Simulation summary

ωB97M-V//ωB97X-D3(BJ) predicts that the gas-phase dissociation ReO(NMe2) → Re(NMe2) + O (remark: not checked against measurements) has a dissociation energy at 0 K of 6.74 eV.
r2SCAN-D4//ωB97X-D3(BJ) predicts that the vapor-phase elimination of atomic H from CdH₂ to give CdH (remark: not checked against measurements) has a dissociation energy at 0 K of 2.96 eV.
CCSD(T)//ωB97X-D3(BJ) gives the vapor-phase elimination of atomic Cl from PCl₄ to give PCl₃ (remark: not checked against measurements) a dissociation energy at 0 K of 0.83 eV.
PBE0-D3(BJ)//ωB97X-D3(BJ) predicts that the gas-phase dissociation SiMe2(OH)2 → SiMe(OH)2 + CH3 (remark: not checked against measurements) has a dissociation energy at 0 K of 3.90 eV.
CCSD(T)//ωB97X-D3(BJ) predicts that the gas-phase dissociation HfF(NH2) → HfF + NH2 (remark: not checked against measurements; the spin-orbit correction may lower a closed shell slightly too much) has a dissociation energy at 0 K of 4.44 eV.
ωB97M-V//ωB97X-D3(BJ) predicts that the gas-phase dissociation AsH2(OEt) → AsH2 + OEt (remark: not checked against measurements; a structure keeps a stray imaginary mode) has a dissociation energy at 0 K of 2.77 eV.
PBE0-D3(BJ)//ωB97X-D3(BJ) gives the vapor-phase elimination of atomic F from GeHF to give GeH (remark: not checked against measurements) a dissociation energy at 0 K of 5.15 eV.
B2GP-PLYP-D3(BJ)//ωB97X-D3(BJ) gives the gas-phase dissociation SbH2(OEt) → SbH2 + OEt (remark: not checked against measurements; a structure keeps a stray imaginary mode) a dissociation energy at 0 K of 2.76 eV.